Simulation summary

[r²SCAN+rVV10] a free-standing (010) film of 5 cation layers cut from polar orthorhombic (Pca21) ZrO2, polar axis c, bare (remark: not checked against measurements; it may have no barrier to the lower form; only metastable): surface stress fxx (x along the 5.08 Å cell edge, tensile > 0) = 0.43 N/m, τ⊥ (surface stress normal to the 5.08 Å cell edge, tension positive) = 3.49 N/m, magnitude of the shear component of the surface stress along the 5.08 Å axis = 3.20 N/m